Crystal, System, Functional, Remark, Mean reaction energy (from zero up to this coverage) [eV]
"Ge(111), with one H on each top Ge atom, after replacing 0.8 H per nm² by F", "reaction H(surface) + HF(g) → F(surface) + H2(g), 1.25 nm² cell", rev-vdW-DF2//r2SCAN+rVV10, r2SCAN+rVV10 missed its lab check on metals, -0.43